Simulation summary

[r2SCAN+rVV10] MgCp2 adsorbed on chlorinated rutile TiO2(110), with 2.6 terminal Cl and 2.6 bridging Cl per nm², intact molecule, surface coverage 0.87 nm^-2: shortest bond from adsorbate C to surface Ti = 2.60 Å, largest change in Mg-C bond length on adsorption = 0.055 Å, largest change in C-C bond length on adsorption = 0.019 Å